Calculated properties

## bare, unpassivated (0001) surface of the α polymorph of Al<sub>2</sub>O<sub>3</sub>, N atom (in C9H24HfN3; bonded to 2 C and Hf) of the adsorbed product of the step Hf(NEtMe)4 → Hf(NEtMe)3* + NEtMe*, coverage 0.73 × 10¹⁴ cm⁻²
HSE06 ΔSCF on r2SCAN+rVV10 geometries results
remark: not checked against measurements; the product may have lower forms
E<sub>B</sub>(N 1s) − E<sub>B</sub>(N 1s of N bonded to 2 C and one Hf in gaseous TEMAH): -0.18 eV

## low-cristobalite SiO<sub>2</sub> (101) facet terminated by single silanols at 4.9/nm², N atom (in C6H18HfMgN3O; bonded to 2 C, Hf and Mg) of the adsorbed product of the step Mg-O-H* + Hf(NMe2)4 → Mg-O-Hf(NMe2)3* + HNMe2 (earlier: MgCp2 binds at O-H and loses Cp as CpH, then H2O replaces the grafted group's Cp with OH, releasing CpH), coverage 0.61 × 10¹⁴ cm⁻²
HSE06 ΔSCF on r2SCAN+rVV10 geometries results
remark: not checked against measurements; the product may have lower forms
N 1s core-electron binding energy shift (ΔCEBE) relative to N coordinated by 2 C and one Hf in the free TDMAH molecule: 1.03 eV

## pristine Cu(111), N atom (in C3H11AlN; bonded to 3 C and Al) of reacted AlH3(NMe3) (split into C3H11AlN (on Cu) and H (on Cu)), coverage 1.14 × 10¹⁴ cm⁻²
RPBE ΔSCF on r2SCAN+rVV10 geometries results
remark: not checked against measurements; other products may be lower; the hole is probably overscreened in this small cell
core-level N 1s binding-energy shift (relative to N bonded to 3 C and Al in gaseous AlH3(NMe3), after adding the adsorbate-free surface's work function): -0.45 eV

## Si3N4 on the polar faces of Al0.25Ga0.75N, N atom (bonded to 2 Al at 1.84 to 1.90 Å and 2 Ga at 1.95 to 2.00 Å; 1.8 Å from the defect's centre; 1.3 Å into the Al0.25Ga0.75N from the interface at the metal face (0001) of Al0.25Ga0.75N) at an Al dangling bond (backed by three N) (charge +1; 1.2 Å into the Al0.25Ga0.75N from the interface at the metal face (0001) of Al0.25Ga0.75N) in a stack
PBEsol ΔSCF on HSE06 geometries results
remark: atoms' shifts narrowly missed their lab check; one small model of the interface
E<sub>B</sub>(N 1s) − ⟨E<sub>B</sub>⟩(N 1s inside defect-free Al<sub>0.25</sub>Ga<sub>0.75</sub>N): 0.49 eV
initial-state contribution to the N 1s core-level shift relative to the mean line position inside defect-free Al<sub>0.25</sub>Ga<sub>0.75</sub>N: 0.36 eV
total N 1s BE shift minus its initial-state part (ref. mean line inside defect-free Al<sub>0.25</sub>Ga<sub>0.75</sub>N): 0.13 eV

## Si (silicon), substitutional tin atom next to a nitrogen interstitial defect, charge +1, atom: N with 3 Si at 1.71 to 1.76 Å, part of the defect
r2SCAN ΔSCF results
remark: such values missed their lab check; one k-point can split like atoms by about 0.3 eV
N 1s core-level shift with respect to N_Si in the -1 charge state: 0.56 eV
N 1s initial-state CLS vs. N_Si (q = -1): 0.19 eV
final-state component of the N 1s CLS (vs. N_Si with q = -1): 0.37 eV

## sinoite (disilicon dinitride oxide), boron-on-silicon substitution next to an oxygen vacancy defect, charge -1, atom: N with 1 B at 1.50 Å and 2 Si at 1.73 Å, 1.5 Å from the defect
PBEsol ΔSCF on r2SCAN geometries results
remark: such values missed their lab check
N 1s XPS chemical shift relative to the defect-free host: -0.60 eV

## GaN (gallium(III) nitride), tin-on-gallium substitution next to a nitrogen interstitial, charge 0, atom: N with 1 N at 1.57 Å, 2 Ga at 1.83 to 2.00 Å and 1 Sn at 2.08 Å, part of the defect
PBEsol ΔSCF on r2SCAN geometries results
remark: such values missed their lab check
N 1s XPS chemical shift relative to the defect-free host: -0.31 eV

## pristine Ru(0001), N atom (in C10H24N3W; bonded to 2 C and W) of reacted W(NtBu)2(NMe2)2 (split into C10H24N3W (on Ru) and C2H6N (on Ru)), coverage 0.63 × 10¹⁴ cm⁻²
RPBE ΔSCF on r2SCAN+rVV10 geometries results
remark: not checked against measurements; other products may be lower
core-level N 1s binding-energy shift (relative to N bonded to 2 C and W in gaseous W(NtBu)2(NMe2)2, after adding the adsorbate-free surface's work function): -0.19 eV

## bare TiSi<sub>2</sub> (001) substrate (C54 phase), N atom (bonded to 2 C and Hf, and to Ti of the surface; one of 2 alike) of intact adsorbed Hf(NMe2)4, coverage 0.64 × 10¹⁴ cm⁻²
RPBE ΔSCF on r2SCAN+rVV10 geometries results
remark: not checked against measurements; the thin slab distorts; the surface is metastable, as it has a lower form
N 1s XPS chemical shift vs. N bonded to 2 C and Hf in tetrakis(dimethylamido)hafnium vapor with the work function of the adsorbate-free surface added: -0.93 eV

## C (carbon) (space group Fd-3m, no. 227), nitrogen interstitial defect, charge -1, atom: N with 3 C at 1.27 to 1.38 Å, part of the defect
HSE06 ΔSCF on r2SCAN geometries results
remark: such values missed their lab check
N 1s core-level shift with respect to N_C in the +1 charge state: -6.67 eV

## wurtzite AlN (space group P63mc), Si on Al's site next to interstitial N, charge 0, atom: N with 1 N at 1.47 Å, 1 Si at 1.65 Å and 3 Al at 2.02 to 2.15 Å, part of the defect
r2SCAN ΔSCF results
remark: such values missed their lab check
N 1s XPS chemical shift relative to the defect-free host: 0.65 eV
initial-state N 1s binding-energy shift with respect to the pristine crystal: 0.53 eV
ΔE<sub>B</sub>(N 1s) due to final-state effects (vs. the pristine host): 0.12 eV

## clean (-111) face of HfO<sub>2</sub> in the monoclinic phase, N atom (in H6NSi2; bonded to 2 Si, and to Hf of the surface) of reacted trisilylamine (split into SiH3 (on O) and H6NSi2 (on Hf)), coverage 0.76 × 10¹⁴ cm⁻²
PBEsol ΔSCF on r2SCAN+rVV10 geometries results
remark: not checked against measurements; other products may be lower
N 1s XPS peak shift in binding energy, referenced to N with 3 bonded Si neighbours in SiH<sub>3</sub>(NSi<sub>2</sub>H<sub>6</sub>) vapour: -1.93 eV

## bare Ir(111), N atom (bonded to 2 H and N, and to Ir of the surface; one of 2 alike) of intact adsorbed N2H4, coverage 0.98 per nm²
RPBE ΔSCF on r2SCAN+rVV10 geometries results
remark: not checked against measurements
work-function-corrected N 1s BE shift (adsorbate-free surface Φ added) relative to N bonded to 2 H and N in gas-phase N<sub>2</sub>H<sub>4</sub>: 0.66 eV

## beta-Si3N4 (space group P63/m), P on Si's site next to a vacancy of N, charge +2, on the N site with 3 Si at 1.73 to 1.74 Å, atom: N with 1 P at 1.72 Å and 2 Si at 1.77 to 1.80 Å, 1.7 Å from the defect
r2SCAN ΔSCF results
remark: such values missed their lab check
N 1s XPS chemical shift vs. the equivalent site in the defect-free crystal: 1.43 eV
N 1s core-level binding energy shift relative to the average over N sites in the perfect crystal: 1.54 eV
initial-state component of the nitrogen 1s XPS chemical shift, referenced to the same crystallographic site in the defect-free host: 1.75 eV
final-state contribution to the N 1s core-level shift relative to the same site in the perfect crystal: -0.32 eV

## Si-terminated bare CoSi<sub>2</sub>(111) surface (outermost trilayer Si-Co-Si), N atom (bonded to 2 H and N, and to Si of the surface) of intact adsorbed N2H4, coverage 0.91 × 10¹⁴ cm⁻²
PBEsol ΔSCF on r2SCAN+rVV10 geometries results
remark: not checked against measurements
work-function-corrected N 1s BE shift (adsorbate-free surface Φ added) relative to N bonded to 2 H and N in gas-phase N<sub>2</sub>H<sub>4</sub>: 0.64 eV

## Ge(100)-(2×1), with one OH and one H on each dimer, and every OH on the same side of the row, N atom (in C9H24HfN3; bonded to 2 C and Hf; one of 3 alike) of the adsorbed product of the step O-H* + Hf(NEtMe)4 → O-Hf(NEtMe)3* + HNEtMe, coverage 0.78 per nm²
PBEsol ΔSCF on r2SCAN+rVV10 geometries results
remark: not checked against measurements; the product may have lower forms
E<sub>B</sub>(N 1s) − E<sub>B</sub>(N 1s of N bonded to 2 C and one Hf in gaseous TEMAH): -0.52 eV

## HfZrO4 (space group Pc), N on O's site, polar orthorhombic phase, Hf and Zr in alternate (001) planes, charge +3, on the O site with 2 Zr at 2.04 to 2.16 Å and 1 Hf at 2.13 Å, atom: N with 2 O at 1.45 to 1.46 Å, 1 Zr at 2.18 Å and 2 Hf at 2.19 to 2.78 Å, part of the defect
r2SCAN ΔSCF results
remark: such values missed their lab check
N 1s core-level shift with respect to N_O in the -1 charge state: 6.29 eV
N 1s initial-state CLS vs. N_O (q = -1): 5.61 eV
final-state component of the N 1s CLS (vs. N_O with q = -1): 0.68 eV

## ZnO (zinc(II) oxide), nitrogen-on-oxygen substitution next to a lithium interstitial defect, charge 0, atom: N with 1 Li at 1.93 Å and 4 Zn at 1.94 to 1.96 Å, part of the defect
PBEsol ΔSCF on r2SCAN geometries results
remark: such values missed their lab check
N 1s core-level shift with respect to N_O in the -1 charge state: 0.72 eV

## GaN capped with Si<sub>3</sub>N<sub>4</sub> on its polar surfaces, N atom (bonded to 1 H at 1.01 Å and 2 Si at 1.71 to 1.73 Å; 4.8 Å into the amorphous Si3N4 from the interface at the N face (000-1) of GaN) in a stack
HSE06 ΔSCF results
remark: atoms' shifts narrowly missed their lab check; one small model of the interface; includes this model's interface dipole
ΔBE(N 1s) vs. the GaN interior mean: 0.84 eV

## pristine Mo(110), N atom (in C6H6N; bonded to H and C, and to 2 Mo of the surface) of the adsorbed product of the step aniline → NHPh* + H* (aniline dissociates at a bond to H), coverage 0.89 × 10¹⁴ cm⁻²
PBEsol ΔSCF on r2SCAN+rVV10 geometries results
remark: not checked against measurements; the product may have lower forms
core-level N 1s binding-energy shift (relative to N bonded to 2 H and C in gaseous aniline, after adding the adsorbate-free surface's work function): -1.94 eV

## beta-Ga2O3 (space group C2/m), N on O's site next to N on O's site, charge +2, on the O site with 3 Ga at 1.84 to 1.94 Å, atom: N with 1 N at 1.25 Å and 2 Ga at 1.99 to 2.18 Å, part of the defect
r2SCAN ΔSCF results
remark: such values missed their lab check; less sure, as charge may have moved towards the hole
N 1s core-level shift with respect to N_O in the -1 charge state: 4.86 eV
final-state component of the N 1s CLS (vs. N_O with q = -1): -0.04 eV

## TiN(111) with a complete O monolayer at the would-be N positions and 1/3 ML of H bound to O, N atom (in N2, which has no bond to the surface; bonded to N; accepting an H bond from O; one of 2 alike) of reacted N2O (split into N2 (with no bond to the surface) and O (on Ti)), coverage 1.08 × 10¹⁴ cm⁻²
RPBE ΔSCF on r2SCAN+rVV10 geometries results
remark: not checked against measurements; an idealized termination; other products may be lower; a charge-transfer final state, so the main line may lie higher
N 1s core-electron binding energy shift (ΔCEBE) from N-bound N in N<sub>2</sub>O vapor, vacuum-referenced by adding the adsorbate-free surface's work function: -4.45 eV

## Al<sub>2</sub>O<sub>3</sub>/Al<sub>0.25</sub>Ga<sub>0.75</sub>N(0001) stack, N atom (bonded to 3 Ga at 1.87 to 1.98 Å and 1 Al at 1.94 Å; 3.2 Å from the defect's centre; 6.1 Å into the Al0.25Ga0.75N from the interface at the N face (000-1) of Al0.25Ga0.75N) at an N vacancy (charge +3; 6.1 Å into the Al0.25Ga0.75N from the interface at the N face (000-1) of Al0.25Ga0.75N) in a stack
r2SCAN ΔSCF on HSE06 geometries results
remark: atoms' shifts narrowly missed their lab check; one small model of the interface; the glass has partly ordered
E<sub>B</sub>(N 1s) − ⟨E<sub>B</sub>⟩(N 1s inside defect-free Al<sub>0.25</sub>Ga<sub>0.75</sub>N): 1.34 eV

## bare NiAl (110) substrate, N atom (bonded to 2 C and Al) of intact adsorbed Al(NMe2)3, coverage 1.08 × 10¹⁴ cm⁻²
PBEsol ΔSCF on r2SCAN+rVV10 geometries results
remark: not checked against measurements; the hole is probably overscreened in this small cell
core-level N 1s binding-energy shift (relative to N bonded to 2 C and Al in gaseous Al(NMe2)3, after adding the adsorbate-free surface's work function): -1.05 eV

## Si(111) with an overlayer of Si<sub>3</sub>N<sub>4</sub>, N atom (bonded to 2 Si at 1.65 to 1.67 Å with an angle of 120°; 0.0 Å from the defect's centre; 0.8 Å into the amorphous Si3N4 from the interface) at an N dangling bond (backed by two Si) (charge -1; 0.8 Å into the amorphous Si3N4 from the interface) in a stack
PBEsol ΔSCF on HSE06 geometries results
remark: atoms' shifts narrowly missed their lab check; one small model of the interface
N 1s core-electron binding energy shift (ΔCEBE), zeroed at the interior average of the amorphous Si<sub>3</sub>N<sub>4</sub> film without the defect: -2.68 eV
N 1s initial-state shift with respect to the average binding energy in the interior of the amorphous Si<sub>3</sub>N<sub>4</sub> without the defect: -1.83 eV
final-state contribution to the N 1s core-level shift relative to the mean line inside defect-free amorphous Si<sub>3</sub>N<sub>4</sub>: -0.85 eV

## bare Co(0001), N atom (in N2; bonded to N, and to Co of the surface) of reacted N2O (split into N2 (on Co) and O (on Co)), coverage 1.19 per nm²
r2SCAN ΔSCF on r2SCAN+rVV10 geometries results
remark: not checked against measurements; other products may be lower
N 1s core-electron binding energy shift (ΔCEBE) from N-bound N in N<sub>2</sub>O vapor, vacuum-referenced by adding the adsorbate-free surface's work function: -3.39 eV
initial-state component of the N 1s binding-energy shift with respect to N bonded to one other N in the free N<sub>2</sub>O molecule (vacuum-referenced by adding the adsorbate-free surface's work function): 1.05 eV
core-hole screening component of the N 1s XPS shift relative to N-bonded N in gaseous N<sub>2</sub>O after adding the work function of the surface without the adsorbate: -4.44 eV